Calculated properties

a (001) superlattice of perovskite SrTiO3 and CaTiO3, 1 and 3 cation planes in turn, stress-free, space group Pmc21, pseudocubic axes a ≤ b by PBEsol on r2SCAN+rVV10 geometries (remark: not checked against measurements) => mean Z*aa(Ti) 6.87 e, average Ti Born charge Z* parallel to b 6.87 e, mean Ti Born charge Z* parallel to the c axis 6.99 e, mean Z*aa(O) -3.12 e, average O Born charge Z* parallel to b -3.12 e, mean O Born charge Z* parallel to the c axis -3.15 e
Pb-substituted perovskite SrTiO3 (6 Pb on Sr sites per 8 formula units), single SQS, zero stress, space group P4mm, pseudocubic axes a ≤ b ≤ c by PBEsol on r2SCAN+rVV10 geometries (remark: not checked against measurements) => mean Z*aa(Ti) 6.45 e, average Ti Born charge Z* parallel to b 6.45 e, mean Ti Born charge Z* parallel to the c axis 5.37 e, mean Z*aa(O) -3.30 e, average O Born charge Z* parallel to b -3.30 e, mean O Born charge Z* parallel to the c axis -2.90 e
anatase TiO2 co-doped with 1 Be and 1 W on Ti sites per 16 formula units, most stable arrangement identified, P1 cell fully relaxed at 0 GPa, ideal anatase axis convention with a ≤ b by PBEsol on r2SCAN+rVV10 geometries (remark: not checked against measurements) => mean Z*aa(Ti) 6.42 e, average Ti Born charge Z* parallel to b 6.30 e, mean Ti Born charge Z* parallel to the c axis 5.59 e, mean Z*aa(W) 7.87 e, average W Born charge Z* parallel to b 7.79 e, mean W Born charge Z* parallel to the c axis 6.64 e